{"formula": "thermal ALD of Ru on Ru(0001) from RuF5, then Zn(C2H5)2", "case": "doses: 10 Pa for 2 s then 100 Pa for 10 s, with 5 s purges", "xc": "a mean-field microkinetic model on rev-vdW-DF2 (worse than guessing on published processes)", "remark": "this model missed its lab check; no growth of Ru, with solid C favoured; that may be false, as this functional puts deposition too far uphill; the outcome rests on a by-product's vapour pressure, which is very unsure", "net Ru growth per cycle (300 °C) [atoms/nm²]": 0.071}